First-principles data

WC gives HfCoNiSi2 [I-4m2, no. 119] a density of states N(E) averaged over approximately E_F ± 0.2 eV of 0.755 states/eV per atom, a spin polarization ratio near the Fermi energy of 3.16 % and a largest local spin magnetic moment μ_spin of 0.197 Bohr magnetons.

PBE predicts that a (010)-oriented surface of orthorhombic PtSi [Pnma, no. 62] (film thickness 5.4 Å) has a density of states N(E) averaged over approximately E_F ± 0.2 eV of 0.410 states/eV per atom.